crystal  space group  theory  energy of mixing from Rb2N3I and Cs2N3I in the P4/mbm structure [meV/atom]
ordered Cs1.5Rb0.5N3I  P4  HSE06 hybrid DFT  2.471